Compound; Method; Remark; Reaction enthalpy ΔHr (298 K) [kJ/mol]
protonolysis reaction WCl3I3(g) + HI(g) → WCl2I4(g) + HCl(g); PW6B95-D3(BJ)//ωB97X-D3(BJ); the same calculation in ωB97M-V missed its lab check on transition metals' reaction enthalpies; -2.6